| formula | system | functional | remark | average F-Zn ICOHP for added F bonded to 3 Zn (at least one of them more than 0.6 Å above the F) [eV] | average F-Zn bond order (ICOBI) for added F bonded to 3 Zn (at least one of them more than 0.6 Å above the F) |
|---|---|---|---|---|---|
| fluorinated ZnO(10-10) (wurtzite, rearranged, with F) + 0.7 adsorbed HF per nm² | 1.34 nm² cell | r²SCAN+rVV10 | a rebuilt layer, which a real surface needn't reach; from a provisional projection | -0.99 | 0.10 |